Sr2AuBi, (110) thin film, about 8 Å thick, with As for the outermost Bi by HSE12s+SOC → calculated lowest direct bandgap 0.458 eV
NaLi2LaP2 (space group P-3m1), (11-20) surface, 10.7 Å film by MS1 → calculated lowest direct bandgap 1.487 eV
(11-20)-oriented CaZnPH surface (space group No. 166), 9.9 Å film by DFT-HSE06 → calculated lowest direct bandgap 1.916 eV
Cs4Cl3Br (space group I4/mmm) by DFT-PBEsol → calculated lowest direct bandgap 4.578 eV
TlNbOBr4 (space group No. 5), two-dimensional crystal, 1 layer by SCAN+rVV10 → calculated lowest direct bandgap 1.881 eV
ThNI (space group P4/nmm), sheet, 1 layer by HSE06+D3(BJ) → calculated lowest direct bandgap 3.912 eV
Rb2KRhF6 (space group No. 225) by r2SCAN+D3(BJ) → calculated lowest direct bandgap 2.845 eV
Sn2PtSe6 (space group No. 148) by HSEsol → calculated lowest direct bandgap 1.827 eV, orientationally averaged effective hole mass (harmonic average) 0.362 mₑ
Sn2InSbTe5 (space group P21), sheet, 2 layers by HISS+SOC → calculated lowest direct bandgap 1.087 eV
InAlBP3 (space group No. 44) by TASK → calculated lowest direct bandgap 1.009 eV
(1 1 0)-oriented BaTiS4 surface (space group No. 15), 12.7 Å film by MGGAC → calculated lowest direct bandgap 1.838 eV
As2OS2 (space group No. 1), two-dimensional crystal, 2 layers by GW (G0W0@PBEsol) → calculated lowest direct bandgap 3.183 eV
tolovkite (IrSbS) (space group No. 198) by HISS → calculated lowest direct bandgap 2.757 eV
AlVO4 (space group C2/m), (001) surface, 18.1 Å film by DFT-HSE06 → calculated lowest direct bandgap 3.629 eV
(11-20)-oriented MgCdSeTe surface (space group No. 160), 11.0 Å film by HISS+SOC → calculated lowest direct bandgap 2.662 eV
(0 1 0)-oriented Rb2AuCuTe2 surface (space group No. 12), 8.1 Å film by DFT-HSE06 → calculated lowest direct bandgap 0.829 eV
ScIn2N3 (space group No. 164) by HISS → calculated lowest direct bandgap 2.991 eV, orientationally averaged effective hole mass (harmonic average) 0.415 mₑ
Sr4PbS5 (space group I4/m), (110) surface, 13.3 Å film by DFT-HSE06 → calculated lowest direct bandgap 3.183 eV
(1 0 0)-oriented Mg2CdZnO4 surface (space group No. 121), 4.7 Å film by DFT (LDA) → calculated lowest direct bandgap 0.196 eV
(0 1 0)-oriented Ge3Se4 surface (space group No. 12), 7.4 Å film by PBEsol+D3(BJ) → calculated lowest direct bandgap 0.599 eV
(1 1 0)-oriented In2AlP3 surface (space group No. 36), 11.9 Å film by HSE12 → calculated lowest direct bandgap 2.686 eV
CdGaNO (space group Pca21) by DFT-HSE06 → calculated lowest direct bandgap 1.664 eV
LaYP2 (space group R-3m), (10-10) surface, 10.6 Å film by r2SCAN+SOC → calculated lowest direct bandgap 0.289 eV
RaI4 (space group No. 2) by HISS → calculated lowest direct bandgap 2.711 eV